First-principles data

MgCdSeTe (No. 160) / PBEsol (remark: doubtful) / static k value 9.5
ordered In0.25Al0.75Sb (No. 25) / PBEsol (remark: doubtful) / static k value 14.6
SrMgSbH (P3m1) / PBEsol / static k value 18.7
Ca2Sn3O8 (No. 12), +2% uniaxial strain along [010] / r2SCAN / static k value 9.2